Calculated properties

AgMg2AlTe4 (space group I-42m), at 1.5 GPa by HSE06 hybrid DFT => lowest zone-centre optic mode frequency (negative when imaginary) 37.51 1/cm
strontium aluminum tantalate (space group Fm-3m), with the lattice vectors of Ba2AlTaO6 by r2SCAN+D3(BJ) => lowest zone-centre optic mode frequency (negative when imaginary) 68.14 1/cm, ⟨ε∞⟩ 4.007, static refractive index n(0) averaged over directions 2.002, signed birefringence (nε − nω) 0.000
HfAg2In (space group P2/m) by HSE06 hybrid DFT => lowest zone-centre optic mode frequency (negative when imaginary) 29.62 1/cm
Al2SeSBr2 (space group P-1), with the lattice vectors of Al2SeSCl2 by rVV10 => lowest zone-centre optic mode frequency (negative when imaginary) 49.99 1/cm
K2InTlI6 (space group R3) by PET-OMat-S (machine-learned potential) => lowest zone-centre optic mode frequency (negative when imaginary) 26.68 1/cm
Pt2Si (space group I4/mmm), +2% uniaxial strain along [001] by HSE06 hybrid DFT => lowest zone-centre optic mode frequency (negative when imaginary) 126.9 1/cm
Y2FeZnC (space group P4/mmm), uniaxial strain ε = +2.4% along [110] by HSE06 hybrid DFT => lowest zone-centre optic mode frequency (negative when imaginary) 55.34 1/cm
SrCaNBr (space group R-3m) by GGA-PBEsol => lowest zone-centre optic mode frequency (negative when imaginary) 51.44 1/cm, ⟨ε∞⟩ 5.146, static refractive index n(0) averaged over directions 2.269, signed birefringence (nε − nω) -0.045